First-principles data

[ωB97M-V/C-PCM//B3LYP-D4] aqueous reaction of HF with Si(NH2)3–NHSi(NH2)3 (a molecular model of silicon nitride) to cleave the Si–N linkage, 3 added explicit waters, c(etchant) = 1 mol/L, along the associative path (remark: this method missed its lab check): Gibbs energy change ΔG for forming the prereaction complex from the separated reactants at 25 °C = -2.3 kJ mol⁻¹, first transition-state free energy referenced to the reactants at infinite separation (silicon–fluorine bond formation, 25 °C) = 25.6 kJ mol⁻¹, relative Gibbs energy of intermediate 1 (adduct, 25 °C, separated reactants = 0) = -36.1 kJ mol⁻¹, Gibbs energy ΔG of the 2nd intermediate (addition complex) relative to the infinitely separated reactants at 25 °C = 7.8 kJ mol⁻¹, Gibbs free energy of TS3 (H transfer) relative to the separated reactants at 25 °C = 23.4 kJ mol⁻¹, Gibbs energy ΔG at 25 °C of the third intermediate (an adduct) referenced to infinitely separated reactants = -10.7 kJ mol⁻¹
[PBE0-D3(BJ)/SMD//B3LYP-D4] breaking of the Si–O bond in the SiO2 model compound Si(OSiH3)3-OH by HF combined with ethanoic acid under aqueous conditions, associative mechanism, 3 additional explicit waters, preformed etchant complex at 1 mol/L (remark: this method missed its lab check): Gibbs energy change ΔG for forming the prereaction complex from the separated reactants at 25 °C = 22.5 kJ mol⁻¹, Gibbs free energy difference ΔG at 25 °C of transition state 1 (Si-F formation accompanied by H transfer) with respect to the sum of the isolated reactants = 57.1 kJ mol⁻¹, relative Gibbs energy of intermediate 1 (adduct, 25 °C, separated reactants = 0) = 43.6 kJ mol⁻¹, Gibbs energy ΔG of the 2nd intermediate (addition complex) relative to the infinitely separated reactants at 25 °C = 32.8 kJ mol⁻¹, Gibbs free energy of TS3 (Si-O bond cleavage) relative to the separated reactants at 25 °C = 40.3 kJ mol⁻¹, Gibbs energy ΔG of the post-reactive complex relative to the reactants at infinite separation (25 °C) = 11.4 kJ mol⁻¹
[r2SCAN-D4/SMD//B3LYP-D4] reaction of SiH(SiH3)(OH)-SiH3 (a silicon cluster model) with H3O⁺ in water that hydrolyzes the Si–Si bond, 3 added explicit waters, c(etchant) = 1 mol/L, along the associative path (remark: this method missed its lab check; probably too high, as the hydronium must stay beside the bond): Gibbs energy change ΔG for forming the prereaction complex from the separated reactants at 25 °C = 25.1 kJ mol⁻¹, Gibbs free energy difference ΔG at 25 °C of transition state 1 (Si-O formation accompanied by H transfer) with respect to the sum of the isolated reactants = 59.6 kJ mol⁻¹, ΔG‡ of TS2 for Si–Si scission with 2 H transfers at 25 °C, measured from the separated reactants = 149.3 kJ mol⁻¹, Gibbs energy ΔG of the post-reactive complex relative to the reactants at infinite separation (25 °C) = -53.0 kJ mol⁻¹
[LC-ωPBE-D3(BJ)/SMD//B3LYP-D4] the aqueous cleavage of the Si-N bond of Si(CH3)3-NHSiH3 (a cluster model of SiCN) by water (helped by H3PO4), 3 further explicit waters, etchant at 1 mol/L, direct path with no adduct (remark: this method missed its lab check): Gibbs energy change ΔG for forming the prereaction complex from the separated reactants at 25 °C = 8.3 kJ mol⁻¹, G(TS) − G(separated reactants) at 25 °C for forming Si-O, breaking Si-N and transferring H = 47.8 kJ mol⁻¹, Gibbs energy ΔG of the post-reactive complex relative to the reactants at infinite separation (25 °C) = -24.8 kJ mol⁻¹
[ωB97M-V/C-PCM//B3LYP-D4] HCl-mediated Hf–O bond scission in the HfO2 model cluster Hf(OH)3-OHf(OH)3 in water, via initial addition of the incoming ligand to the metal, 1 M etchant as a preformed complex, 3 added explicit waters (remark: this method missed its lab check; includes the metal's uptake of water; the metal may hold too few waters; forms with a further bridge, which can be much lower, were left out): Gibbs energy change ΔG for forming the prereaction complex from the separated reactants at 25 °C = -150.7 kJ mol⁻¹, first transition-state free energy referenced to the reactants at infinite separation (hafnium–chlorine bond formation, 25 °C) = -147.8 kJ mol⁻¹, Gibbs energy with respect to the infinitely separated reactants of the intermediate with the bond intact and a new group other than water coordinated to the metal at 25 °C = -198.3 kJ mol⁻¹, Gibbs energy at 25 °C of the second transition state, where the hafnium–oxygen bond breaks, referenced to infinitely separated reactants = -136.5 kJ mol⁻¹, Gibbs energy ΔG of the post-reactive complex relative to the reactants at infinite separation (25 °C) = -145.7 kJ mol⁻¹
[LC-ωPBE-D3(BJ)/SMD//B3LYP-D4] breaking of the silicon-silicon bond in Si(SiH3)2(OH)-SiH3 (a molecular model of silicon) by the OH⁻ ion in water, 3 added explicit waters, c(etchant) = 1 mol/L, along the associative path (remark: this method missed its lab check): Gibbs energy change ΔG for forming the prereaction complex from the separated reactants at 25 °C = -11.1 kJ mol⁻¹, Gibbs free energy difference ΔG at 25 °C of transition state 1 (Si-O formation accompanied by H transfer) with respect to the sum of the isolated reactants = 39.2 kJ mol⁻¹, relative Gibbs energy of intermediate 1 (adduct, 25 °C, separated reactants = 0) = 24.0 kJ mol⁻¹, G(TS2) − G(separated reactants) for the Si–Si bond-breaking step at 25 °C = 48.6 kJ mol⁻¹, relative free energy of the bond-cleaved second intermediate bearing a new group on its center (25 °C, sum of isolated reactants set to zero) = 24.7 kJ mol⁻¹, Gibbs free energy of TS3 (H transfer) relative to the separated reactants at 25 °C = 22.4 kJ mol⁻¹
[LC-ωPBE-D3(BJ)/SMD//B3LYP-D4] breaking of the silicon-silicon bond in Si(OH)3-SiH3 (a molecular model of silicon) by the HF2⁻ ion in water, 6 added explicit waters, c(etchant) = 1 mol/L, along the associative path (remark: this method missed its lab check): Gibbs energy change ΔG for forming the prereaction complex from the separated reactants at 25 °C = 13.5 kJ mol⁻¹, first transition-state free energy referenced to the reactants at infinite separation (silicon–fluorine bond formation, 25 °C) = 58.3 kJ mol⁻¹, Gibbs free energy of the intermediate (adduct) relative to the separated reactants at 25 °C = 45.0 kJ mol⁻¹, ΔG‡ of TS2 for Si–Si scission with 2 H transfers at 25 °C, measured from the separated reactants = 80.6 kJ mol⁻¹, Gibbs energy ΔG of the post-reactive complex relative to the reactants at infinite separation (25 °C) = -94.1 kJ mol⁻¹
[ωB97M-V/SMD//B3LYP-D4] aqueous H2O2 oxidation of the Si-Ge bond in a Si(OSiH3)(GeH3)2-GeH3 cluster representing SiGe with a native oxide layer, stepwise oxidation mechanism, 3 additional explicit waters, etchant concentration 1 mol/L (remark: this method missed its lab check): Gibbs energy change ΔG for forming the prereaction complex from the separated reactants at 25 °C = 30.5 kJ mol⁻¹, Gibbs free energy of the intermediate (adduct) relative to the separated reactants at 25 °C = 84.9 kJ mol⁻¹, Gibbs energy of the second transition state relative to the separated reactants (Ge-O forms, Si-Ge breaks, O-O breaks and 2 H transfers, 25 °C) = 103.6 kJ/mol, Gibbs energy ΔG of the post-reactive complex relative to the reactants at infinite separation (25 °C) = -424.8 kJ mol⁻¹
[ωB97M-V/C-PCM//B3LYP-D4] aqueous cleavage of the Si-O bond of Si(OH)3-OSO2OH (a cluster model of SiO2 in sulfuric acid) by water, pure water, 3 explicit water molecules added, via the associative pathway (remark: this method missed its lab check): Gibbs energy change ΔG for forming the prereaction complex from the separated reactants at 25 °C = -21.7 kJ mol⁻¹, first transition-state free energy referenced to the reactants at infinite separation (silicon–oxygen bond formation, 25 °C) = -4.1 kJ mol⁻¹, Gibbs free energy of the intermediate (adduct) relative to the separated reactants at 25 °C = -5.0 kJ mol⁻¹, free energy of the second transition state (Si–O bond breaking and hydrogen transfer) with respect to the isolated reactants at 25 °C = 12.0 kJ mol⁻¹, Gibbs energy ΔG of the post-reactive complex relative to the reactants at infinite separation (25 °C) = -28.2 kJ mol⁻¹
[PBE0-D3(BJ)/SMD//B3LYP-D4] ethylenediamine-promoted hydrolytic cleavage of the Si–N bond of Si(NH2)2F-NHSiH3 (a cluster representing silicon nitride) in water, 3 added explicit waters, c(etchant) = 1 mol/L, along the associative path (remark: this method missed its lab check): Gibbs energy change ΔG for forming the prereaction complex from the separated reactants at 25 °C = 16.1 kJ mol⁻¹, first transition-state free energy referenced to the reactants at infinite separation (silicon–oxygen bond formation, 25 °C) = 46.8 kJ mol⁻¹, relative Gibbs energy of intermediate 1 (adduct, 25 °C, separated reactants = 0) = 30.1 kJ mol⁻¹, ΔG of TS2 vs. separated reactants (H transfer, 25 °C) = 28.8 kJ mol⁻¹, Gibbs energy ΔG of the 2nd intermediate (addition complex) relative to the infinitely separated reactants at 25 °C = 13.7 kJ mol⁻¹, Gibbs free energy of TS3 (H transfer) relative to the separated reactants at 25 °C = 23.5 kJ mol⁻¹
[PBE0-D3(BJ)/SMD//B3LYP-D4] oxidation of the Si-Si linkage in SiF3-SiH3 (a molecular model of silicon) in aqueous media with H2O2 as the oxidant, stepwise oxidation mechanism, 3 additional explicit waters, etchant concentration 1 mol/L (remark: this method missed its lab check): Gibbs energy change ΔG for forming the prereaction complex from the separated reactants at 25 °C = 29.8 kJ mol⁻¹, first transition-state free energy referenced to the reactants at infinite separation (silicon–oxygen bond formation, 25 °C) = 35.2 kJ mol⁻¹, relative Gibbs energy of intermediate 1 (adduct, 25 °C, separated reactants = 0) = 32.1 kJ mol⁻¹, Gibbs energy ΔG of the 2nd intermediate (addition complex) relative to the infinitely separated reactants at 25 °C = 27.0 kJ mol⁻¹, Gibbs energy of the third transition state relative to the separated reactants (Si-O forms, Si-Si breaks, O-O breaks and H transfer, 25 °C) = 47.7 kJ/mol, Gibbs energy ΔG of the post-reactive complex relative to the reactants at infinite separation (25 °C) = -501.4 kJ mol⁻¹
[PBE0-D3(BJ)/SMD//B3LYP-D4] H3PO4 attack on SiF3-OH in water with cleavage of the Si-O bond, 3 added explicit waters, c(etchant) = 1 mol/L, along the associative path (remark: this method missed its lab check): Gibbs energy change ΔG for forming the prereaction complex from the separated reactants at 25 °C = 10.2 kJ mol⁻¹, relative Gibbs energy of intermediate 1 (adduct, 25 °C, separated reactants = 0) = 8.4 kJ mol⁻¹, ΔG of TS2 vs. separated reactants (Si–O formation, 25 °C) = 33.5 kJ mol⁻¹, Gibbs energy ΔG of the 2nd intermediate (addition complex) relative to the infinitely separated reactants at 25 °C = 23.0 kJ mol⁻¹, Gibbs energy ΔG at 25 °C of the third intermediate (an adduct) referenced to infinitely separated reactants = 16.2 kJ mol⁻¹, G_rel of the 4th TS (Si–O bond-breaking step, 25 °C, separated reactants as reference) = 39.2 kJ mol⁻¹
[PBE0-D3(BJ)/SMD//B3LYP-D4] oxidative attack of aqueous H2SO5 on the Si–C bond of the Si(OH)3-CH3 cluster used to model a low-κ organosilicate, +3 explicit H2O, [preassociated etchant] = 1 M, stepwise oxidation (remark: this method missed its lab check): Gibbs energy change ΔG for forming the prereaction complex from the separated reactants at 25 °C = 7.4 kJ mol⁻¹, relative Gibbs free energy of TS1 (Si-O bond forming and 2 H transfers, 25 °C, separated reactants set to zero) = 72.3 kJ mol⁻¹, Gibbs free energy of the intermediate (adduct) relative to the separated reactants at 25 °C = 60.6 kJ mol⁻¹, Gibbs energy of the second transition state relative to the separated reactants (C-O forms, Si-C breaks, O-O breaks and 2 H transfers, 25 °C) = 137.4 kJ/mol, Gibbs energy ΔG of the post-reactive complex relative to the reactants at infinite separation (25 °C) = -332.4 kJ mol⁻¹
[r2SCAN-D4/SMD//B3LYP-D4] aqueous cleavage of the Si-O bond of Si(CH3)(OCH3)(CH2OC(O)(C(CH3)(=CH2)))-OCH3 by acid hydrolysis with H3O⁺, 3 added explicit waters, c(etchant) = 1 mol/L, along the associative path (remark: this method missed its lab check; probably too high, as the hydronium must stay beside the bond): Gibbs energy change ΔG for forming the prereaction complex from the separated reactants at 25 °C = 14.1 kJ mol⁻¹, Gibbs free energy difference ΔG at 25 °C of transition state 1 (Si-O formation accompanied by H transfer) with respect to the sum of the isolated reactants = 62.0 kJ mol⁻¹, Gibbs free energy of the intermediate (adduct) relative to the separated reactants at 25 °C = 60.7 kJ mol⁻¹, free energy of the second transition state (Si–O bond breaking and hydrogen transfer) with respect to the isolated reactants at 25 °C = 63.2 kJ mol⁻¹, Gibbs energy ΔG of the post-reactive complex relative to the reactants at infinite separation (25 °C) = 16.7 kJ mol⁻¹
[ωB97M-V/C-PCM//B3LYP-D4] aqueous cleavage of the Si-O bond of SiF2-O in the ring SiF2O(SiH2O)3 (a cluster model of SiO2) by HF2⁻, 3 added explicit waters, c(etchant) = 1 mol/L, along the associative path (remark: this method missed its lab check): Gibbs energy change ΔG for forming the prereaction complex from the separated reactants at 25 °C = 20.6 kJ mol⁻¹, first transition-state free energy referenced to the reactants at infinite separation (silicon–fluorine bond formation, 25 °C) = 26.3 kJ mol⁻¹, relative Gibbs energy of intermediate 1 (adduct, 25 °C, separated reactants = 0) = -7.3 kJ mol⁻¹, free energy of the second transition state (Si-F bond formation with 2 hydrogen transfers) with respect to the isolated reactants at 25 °C = 22.2 kJ mol⁻¹, Gibbs energy ΔG of the 2nd intermediate (addition complex) relative to the infinitely separated reactants at 25 °C = 3.8 kJ mol⁻¹, Gibbs energy ΔG at 25 °C of the third intermediate (an adduct) referenced to infinitely separated reactants = -7.6 kJ mol⁻¹
[LC-ωPBE-D3(BJ)/SMD//B3LYP-D4] OH⁻-mediated Si–N bond breaking in the Si(NHSiH3)2(NH2)-NHSiH3 cluster model of silicon nitride in water, 3 added explicit waters, c(etchant) = 1 mol/L, along the associative path (remark: this method missed its lab check): Gibbs energy change ΔG for forming the prereaction complex from the separated reactants at 25 °C = 33.5 kJ mol⁻¹, first transition-state free energy referenced to the reactants at infinite separation (silicon–oxygen bond formation, 25 °C) = 59.5 kJ mol⁻¹, relative Gibbs energy of intermediate 1 (adduct, 25 °C, separated reactants = 0) = 34.9 kJ mol⁻¹, ΔG of TS2 vs. separated reactants (H transfer, 25 °C) = 59.8 kJ mol⁻¹, Gibbs energy ΔG of the 2nd intermediate (addition complex) relative to the infinitely separated reactants at 25 °C = 56.2 kJ mol⁻¹, Gibbs energy ΔG of the post-reactive complex relative to the reactants at infinite separation (25 °C) = -19.8 kJ mol⁻¹
[r2SCAN-D4/SMD//B3LYP-D4] Si–Ge bond cleavage in SiH3-GeH3 (a cluster model of SiGe) by OH⁻ in aqueous solution, 3 added explicit waters, c(etchant) = 1 mol/L, along the associative path (remark: this method missed its lab check): Gibbs energy change ΔG for forming the prereaction complex from the separated reactants at 25 °C = 31.2 kJ mol⁻¹, first transition-state free energy referenced to the reactants at infinite separation (silicon–oxygen bond formation, 25 °C) = 51.6 kJ mol⁻¹, relative Gibbs energy of intermediate 1 (adduct, 25 °C, separated reactants = 0) = 21.5 kJ mol⁻¹, relative free energy of the bond-cleaved second intermediate bearing a new group on its center (25 °C, sum of isolated reactants set to zero) = 8.4 kJ mol⁻¹, Gibbs free energy of TS3 (H transfer) relative to the separated reactants at 25 °C = 4.3 kJ mol⁻¹, Gibbs energy ΔG of the post-reactive complex relative to the reactants at infinite separation (25 °C) = -62.2 kJ mol⁻¹
[ωB97M-V/C-PCM//B3LYP-D4] the aqueous cleavage of the Si-O bond of SiH2(OSiH3)-OSiH3 (a cluster model of hydrogen silsesquioxane) by acid hydrolysis with H3O⁺, 3 further explicit waters, etchant at 1 mol/L, associative path (remark: this method missed its lab check; probably too high, as the hydronium must stay beside the bond): Gibbs energy change ΔG for forming the prereaction complex from the separated reactants at 25 °C = 46.4 kJ mol⁻¹, Gibbs free energy difference ΔG at 25 °C of transition state 1 (Si-O formation accompanied by H transfer) with respect to the sum of the isolated reactants = 81.4 kJ mol⁻¹, Gibbs free energy of the intermediate (adduct) relative to the separated reactants at 25 °C = 68.3 kJ mol⁻¹, free energy of the second transition state (Si–O bond breaking and hydrogen transfer) with respect to the isolated reactants at 25 °C = 78.9 kJ mol⁻¹, Gibbs energy ΔG of the post-reactive complex relative to the reactants at infinite separation (25 °C) = 58.0 kJ mol⁻¹
[ωB97M-V/C-PCM//B3LYP-D4] In–Sb bond oxidation in InCl2(H2O)-SbH2 (InSb cluster model) by aqueous H2O2, stepwise oxidation mechanism, 3 additional explicit waters, etchant concentration 1 mol/L (remark: this method missed its lab check; includes the metal's uptake of water; the metal may hold too few waters): Gibbs energy change ΔG for forming the prereaction complex from the separated reactants at 25 °C = 15.4 kJ mol⁻¹, Gibbs energy of the first intermediate relative to the separated reactants (with the bond whole and no new group other than water on the metal after the oxidant has split, 25 °C) = -180.5 kJ/mol, Gibbs free energy of TS2 (2 H transfers) relative to the separated reactants at 25 °C = -176.5 kJ mol⁻¹, Gibbs energy of the second intermediate relative to the separated reactants (with the bond whole and no new group other than water on the metal after the oxidant has split, 25 °C) = -234.7 kJ/mol, Gibbs energy ΔG of the post-reactive complex relative to the reactants at infinite separation (25 °C) = -281.4 kJ mol⁻¹
[ωB97M-V/SMD//B3LYP-D4] GeH3-SnH3 + HO2⁻ reaction in aqueous solution (Ge–Sn bond oxidation, GeSn cluster model), 3 extra explicit waters, c(etchant) = 1 mol/L, oxidation in one step (remark: this method missed its lab check): Gibbs energy change ΔG for forming the prereaction complex from the separated reactants at 25 °C = 18.5 kJ mol⁻¹, Gibbs energy of the transition state relative to the separated reactants (Ge-O forms, Sn-O forms, Ge-Sn breaks, O-O breaks and H transfer, 25 °C) = 107.5 kJ/mol, Gibbs energy ΔG of the post-reactive complex relative to the reactants at infinite separation (25 °C) = -323.5 kJ mol⁻¹
[r2SCAN-D4/SMD//B3LYP-D4] Ge(SiH3)F2–SiH3 + H2O (aqueous Ge–Si cleavage, SiGe cluster model), model with 3 extra explicit waters, reacting directly in pure water without forming an adduct (remark: this method missed its lab check): Gibbs energy change ΔG for forming the prereaction complex from the separated reactants at 25 °C = 14.9 kJ mol⁻¹, ΔG(separated reactants → TS1) at 25 °C for Ge–Si cleavage with Ge–O formation and H transfer = 149.7 kJ mol⁻¹, relative free energy of the post-cleavage intermediate carrying a new group on its center (25 °C, sum of isolated reactants set to zero) = 143.2 kJ mol⁻¹, Gibbs free energy of TS2 (2 H transfers) relative to the separated reactants at 25 °C = 143.5 kJ mol⁻¹, Gibbs energy ΔG of the post-reactive complex relative to the reactants at infinite separation (25 °C) = -11.1 kJ mol⁻¹
[ωB97M-V/C-PCM//B3LYP-D4] aqueous cleavage of the Si-O bond of Si(CH2Cl)(OH)2-OSiH3 (a cluster model of a low-k film or a silane's monolayer) by water (helped by H3PO4), 3 added explicit waters, c(etchant) = 1 mol/L, along the associative path (remark: this method missed its lab check): Gibbs energy change ΔG for forming the prereaction complex from the separated reactants at 25 °C = 14.6 kJ mol⁻¹, Gibbs free energy of the intermediate (adduct) relative to the separated reactants at 25 °C = 95.0 kJ mol⁻¹, Gibbs energy ΔG of the post-reactive complex relative to the reactants at infinite separation (25 °C) = 33.0 kJ mol⁻¹
[ωB97M-V/C-PCM//B3LYP-D4] HF attack on Si(OH)F2-OH in water with cleavage of the Si-O bond, 3 added explicit waters, c(etchant) = 1 mol/L, along the associative path (remark: this method missed its lab check): Gibbs energy change ΔG for forming the prereaction complex from the separated reactants at 25 °C = 20.5 kJ mol⁻¹, Gibbs free energy difference ΔG at 25 °C of transition state 1 (Si-F formation accompanied by H transfer) with respect to the sum of the isolated reactants = 39.1 kJ mol⁻¹, relative Gibbs energy of intermediate 1 (adduct, 25 °C, separated reactants = 0) = 20.1 kJ mol⁻¹, ΔG of TS2 vs. separated reactants (H transfer, 25 °C) = 20.3 kJ mol⁻¹, Gibbs energy ΔG of the 2nd intermediate (addition complex) relative to the infinitely separated reactants at 25 °C = 14.7 kJ mol⁻¹, Gibbs energy ΔG of the post-reactive complex relative to the reactants at infinite separation (25 °C) = 14.8 kJ mol⁻¹
[PBE0-D3(BJ)/SMD//B3LYP-D4] Ge–Si bond cleavage in GeH(SiH3)F-SiH3 (a cluster model of SiGe) by OH⁻ in aqueous solution, 3 added explicit waters, c(etchant) = 1 mol/L, along the associative path (remark: this method missed its lab check): Gibbs energy change ΔG for forming the prereaction complex from the separated reactants at 25 °C = 33.9 kJ mol⁻¹, relative Gibbs energy of intermediate 1 (adduct, 25 °C, separated reactants = 0) = -2.4 kJ mol⁻¹, relative free energy of the bond-cleaved second intermediate bearing a new group on its center (25 °C, sum of isolated reactants set to zero) = 89.9 kJ mol⁻¹, Gibbs free energy of TS3 (H transfer) relative to the separated reactants at 25 °C = 94.0 kJ mol⁻¹, Gibbs energy ΔG of the post-reactive complex relative to the reactants at infinite separation (25 °C) = -8.4 kJ mol⁻¹
[ωB97M-V/SMD//B3LYP-D4] the aqueous cleavage of the Ga-O bond of [Ga(H2O)5-OH2]³⁺ by water, 3 further explicit waters, in pure water, water exchange (remark: this method missed its lab check; continuum solvation is poor at so high a charge): Gibbs energy change ΔG for forming the prereaction complex from the separated reactants at 25 °C = -43.5 kJ mol⁻¹, ΔG(separated reactants → TS) at 25 °C for Ga–O rupture = 9.0 kJ mol⁻¹, Gibbs energy ΔG of the post-reactive complex relative to the reactants at infinite separation (25 °C) = -39.3 kJ mol⁻¹
[ωB97M-V/SMD//B3LYP-D4] the aqueous cleavage of the Ge-O bond of Ge(OH)3-OSi(OH)3 (a cluster model of SiGe's oxide) by HF with H3O⁺, 3 further explicit waters, etchant at 1 mol/L, its parts already together, associative path (remark: this method missed its lab check): Gibbs energy change ΔG for forming the prereaction complex from the separated reactants at 25 °C = 24.5 kJ mol⁻¹, Gibbs free energy difference ΔG at 25 °C of transition state 1 (Ge-F formation accompanied by H transfer) with respect to the sum of the isolated reactants = 30.8 kJ mol⁻¹, relative Gibbs energy of intermediate 1 (adduct, 25 °C, separated reactants = 0) = 17.5 kJ mol⁻¹, ΔG of TS2 vs. separated reactants (H transfer, 25 °C) = 20.4 kJ mol⁻¹, Gibbs energy ΔG of the 2nd intermediate (addition complex) relative to the infinitely separated reactants at 25 °C = 15.3 kJ mol⁻¹, Gibbs free energy of TS3 (Ge-O bond cleavage) relative to the separated reactants at 25 °C = 21.6 kJ mol⁻¹
[LC-ωPBE-D3(BJ)/SMD//B3LYP-D4] Sc–O bond cleavage in ScF2(H2O)-OSc(OH)2(H2O) (a cluster model of Sc2O3) by OH⁻ in aqueous solution, hydrolysis reaction, 3 additional explicit waters, etchant concentration 1 mol/L (remark: this method missed its lab check; includes the metal's uptake of water; the metal may hold too few waters; forms with a further bridge, which can be much lower, were left out): Gibbs energy change ΔG for forming the prereaction complex from the separated reactants at 25 °C = -93.3 kJ mol⁻¹, ΔG(separated reactants → TS) at 25 °C for Sc–O rupture = -41.7 kJ mol⁻¹, Gibbs energy ΔG of the post-reactive complex relative to the reactants at infinite separation (25 °C) = -53.4 kJ mol⁻¹
[PBE0-D3(BJ)/SMD//B3LYP-D4] the aqueous cleavage of the Si-N bond of Si(NH2)-NH at a corner of the cage Si4(NH)6, whose other corners bear H (a cluster model of silicon nitride) by HF2⁻, 3 further explicit waters, etchant at 1 mol/L, associative path (remark: this method missed its lab check): Gibbs energy change ΔG for forming the prereaction complex from the separated reactants at 25 °C = 15.9 kJ mol⁻¹, first transition-state free energy referenced to the reactants at infinite separation (silicon–fluorine bond formation, 25 °C) = 42.6 kJ mol⁻¹, relative Gibbs energy of intermediate 1 (adduct, 25 °C, separated reactants = 0) = -13.4 kJ mol⁻¹, Gibbs energy ΔG of the 2nd intermediate (addition complex) relative to the infinitely separated reactants at 25 °C = -12.9 kJ mol⁻¹, Gibbs energy ΔG of the post-reactive complex relative to the reactants at infinite separation (25 °C) = -81.6 kJ mol⁻¹
[PBE0-D3(BJ)/SMD//B3LYP-D4] aqueous cleavage of the Si-Si bond of Si(OSiH3)2(SiH3)-SiH3 (a cluster model of silicon under its native oxide) by water, model with 3 extra explicit waters, reacting directly in pure water without forming an adduct (remark: this method missed its lab check): Gibbs energy change ΔG for forming the prereaction complex from the separated reactants at 25 °C = 25.5 kJ mol⁻¹, ΔG(TS1) vs. separated reactants (Si-O forms, Si-Si breaks, H transfer, 25 °C) = 89.9 kJ mol⁻¹, relative free energy of the post-cleavage intermediate carrying a new group on its center (25 °C, sum of isolated reactants set to zero) = 69.3 kJ mol⁻¹, Gibbs free energy of TS2 (3 H transfers) relative to the separated reactants at 25 °C = 68.4 kJ mol⁻¹, Gibbs energy ΔG of the post-reactive complex relative to the reactants at infinite separation (25 °C) = -80.3 kJ mol⁻¹
[ωB97M-V/C-PCM//B3LYP-D4] the aqueous cleavage of the Si-O bond of Si(OH)3-OSi(OH)3 (a cluster model of SiO2) by water, 1 further explicit water, in pure water, associative path (remark: this method missed its lab check): Gibbs energy change ΔG for forming the prereaction complex from the separated reactants at 25 °C = 3.6 kJ mol⁻¹, first transition-state free energy referenced to the reactants at infinite separation (silicon–oxygen bond formation, 25 °C) = 54.5 kJ mol⁻¹, Gibbs free energy of the intermediate (adduct) relative to the separated reactants at 25 °C = 55.2 kJ mol⁻¹, Gibbs energy change from the separated reactants to transition state 2 (Si–O bond scission accompanied by 2 hydrogen transfers) at 25 °C = 110.7 kJ mol⁻¹, Gibbs energy ΔG of the post-reactive complex relative to the reactants at infinite separation (25 °C) = 20.3 kJ mol⁻¹
[LC-ωPBE-D3(BJ)/SMD//B3LYP-D4] Ge–Si bond oxidation in GeH(SiH3)2-SiH3 (SiGe cluster model) by aqueous H2O2, 3 extra explicit waters, c(etchant) = 1 mol/L, oxidation in one step (remark: this method missed its lab check): Gibbs energy change ΔG for forming the prereaction complex from the separated reactants at 25 °C = 31.3 kJ mol⁻¹, Gibbs energy of the transition state relative to the separated reactants (Ge-O forms, Si-O forms, Ge-Si breaks, O-O breaks and 4 H transfers, 25 °C) = 148.4 kJ/mol, Gibbs energy ΔG of the post-reactive complex relative to the reactants at infinite separation (25 °C) = -382.1 kJ mol⁻¹
[DLPNO-CCSD(T)/CBS//B3LYP-D4 plus ωB97M-V/SMD solvation] aqueous reaction between the NH2O⁻ anion and Si(SiH3)3-H (a cluster analogue of silicon) that breaks the Si–H bond, 3 added explicit waters, c(etchant) = 1 mol/L, along the associative path (remark: this method missed its lab check): Gibbs energy change ΔG for forming the prereaction complex from the separated reactants at 25 °C = 30.9 kJ mol⁻¹, first transition-state free energy referenced to the reactants at infinite separation (silicon–oxygen bond formation, 25 °C) = 35.8 kJ mol⁻¹, Gibbs free energy of the intermediate (adduct) relative to the separated reactants at 25 °C = 16.7 kJ mol⁻¹, ΔG‡ of TS2 (Si–H scission with H transfer, 25 °C) measured from the separated reactants = 90.4 kJ mol⁻¹, Gibbs energy ΔG of the post-reactive complex relative to the reactants at infinite separation (25 °C) = -27.3 kJ mol⁻¹